monoclinic Ta$_2$RhSe$_6$ (space group C2/m, #12) was studied in r2SCAN+rVV10, where its states at Fermi level with spin-orbit coupling equals 0.30 per eV per atom.
orthorhombic Hf$_3$PN$_6$ (space group Cmc2$_1$, #36) was studied in DFT-r2SCAN, where its states at Fermi level with spin-orbit coupling equals 0.09 per eV per atom and its cohesive energy with spin-orbit coupling equals 6.43 eV/atom.
Hf3N2 (space group P-3m1) was studied in DFT-r2SCAN, where its states at Fermi level with spin-orbit coupling equals 0.51 per eV per atom and its cohesive energy with spin-orbit coupling equals 7.04 eV/atom.
Within r2SCAN+rVV10, Ag6CdTe4 (space group I-42m) is found to have a states at Fermi level with spin-orbit coupling of 0.003 per eV per atom.
orthorhombic Ti$_8$CrBi$_2$ (space group Immm, #71) was studied in DFT-r2SCAN, where its states at Fermi level with spin-orbit coupling equals 0.66 per eV per atom.
Within DFT-r2SCAN, tetragonal LaNiIrSnP (space group P4/nmm, #129) is found to have a states at Fermi level with spin-orbit coupling of 0.38 per eV per atom.
orthorhombic La$_2$Ni$_2$Au (space group Cmmm, #65) was studied in DFT-r2SCAN, where its states at Fermi level with spin-orbit coupling equals 0.77 per eV per atom.
Within DFT-r2SCAN, cubic Ta$_3$Ru (space group Pm$\bar{3}$n, #223) is found to have a states at Fermi level with spin-orbit coupling of 0.66 per eV per atom and a cohesive energy with spin-orbit coupling of 7.46 eV/atom.
Within DFT-r2SCAN, Ba2Pt2In3 (space group C2/m) is found to have a states at Fermi level with spin-orbit coupling of 0.54 per eV per atom.
Within r2SCAN+rVV10, Ba2AlSnS5 (space group Cmc21) is found to have a states at Fermi level with spin-orbit coupling of 0.14 per eV per atom.
WRhIr (space group P21/m) was studied in DFT-r2SCAN, where its states at Fermi level with spin-orbit coupling equals 0.58 per eV per atom and its cohesive energy with spin-orbit coupling equals 6.69 eV/atom.
tetragonal RhIr$_2$Al$_3$ (space group P4/mmm, #123) was studied in DFT-r2SCAN, where its states at Fermi level with spin-orbit coupling equals 0.21 per eV per atom and its cohesive energy with spin-orbit coupling equals 5.86 eV/atom.